Simulation summary

Ga1 In1 O6 Sc2 (space group #164) / DFT (PBEsol) / calculated band gap Eg: 2.19 eV
Ge2 Se3 Sn1 (space group #156) / DFT (PBEsol) / calculated band gap Eg: 0.24 eV